First-principles data

Formula  Method  Result
O2 on adsorbate-free Re(0001)  BEEF-vdW (VASP)  energy barrier for O2 dissociation 0.00 eV; O2 dissociative chemisorption energy -6.76 eV; work function before O2 adsorption 5.25 eV
O2 on a monolayer of Pt on Ir(111), bare  HSE06 (VASP)  energy barrier for O2 dissociation 1.05 eV; O2 dissociative chemisorption energy -0.93 eV; work function before O2 adsorption 5.61 eV
O2 on strained Ru(0001) (ε = +2%) with 3/4 ML O*  the mean of r2SCAN and BEEF-vdW  energy barrier for O2 dissociation 0.07 eV; O2 dissociative chemisorption energy -3.35 eV; work function before O2 adsorption 6.50 eV
O2 on Rh(111), bare  the mean of r2SCAN and BEEF-vdW  energy barrier for O2 dissociation 0.00 eV; O2 dissociative chemisorption energy -3.86 eV
O2 on a clean Rh monolayer on Pt(111)  BEEF-vdW (VASP, free layers: 3, k points: 12, layers: 6)  energy barrier for O2 dissociation 0.00 eV; O2 dissociative chemisorption energy -4.38 eV; work function before O2 adsorption 5.39 eV
O2 on strained Nb(110) (ε = +0.5%) with 1/4 ML O*  PET-MAD (a learned potential)  energy barrier for O2 dissociation 0.00 eV; O2 dissociative chemisorption energy -11.44 eV
O2 on Pt(111) at an oxygen coverage of 1/4 ML  r2SCAN (our DFT code, free layers: 2, k points: 12, layers: 4, spin orbit: False, vacuum ang: 18)  energy barrier for O2 dissociation 0.57 eV; O2 dissociative chemisorption energy -1.11 eV; work function before O2 adsorption 5.86 eV
O2 on a Re(0001)-supported Ru monolayer precovered with 1/4 ML of oxygen  BEEF-vdW (VASP, free layers: 2, k points: 12, layers: 4, spin orbit: False)  energy barrier for O2 dissociation 0.00 eV; O2 dissociative chemisorption energy -3.79 eV; work function before O2 adsorption 5.16 eV
O2 on a clean Pd monolayer on Ru(0001)  HSE06 (our DFT code, layers: 4)  energy barrier for O2 dissociation 1.52 eV; O2 dissociative chemisorption energy -0.42 eV; work function before O2 adsorption 5.03 eV
O2 on Ni(111) at an oxygen coverage of 1/4 ML  the mean of r2SCAN and BEEF-vdW  energy barrier for O2 dissociation 0.00 eV; O2 dissociative chemisorption energy -2.45 eV; work function before O2 adsorption 5.97 eV
O2 on Os(0001), with oxygen at 1/4 ML  HSE06 (our DFT code)  energy barrier for O2 dissociation 0.00 eV; O2 dissociative chemisorption energy -3.67 eV; work function before O2 adsorption 5.30 eV